Simulation summary

compound; symmetry; functional; ε′(633 nm); imaginary part of the dielectric function at 633 nm
Mg2In3Sn4; C2/m; r2SCAN; -19; 32